Task: estimate the r²SCAN result for Ga2YGe2 (P-3m1).
Answer: unscreened intraband plasma energy 4.87 eV, smallest principal Drude plasma energy ħω_p 3.24 eV, lowest plasmon excitation energy 14.89 eV, solar absorptivity of the opaque material 43 %, luminous transmittance T_lum for a 10 nm thin film 19 % and width of the hyperbolic region 0.00 eV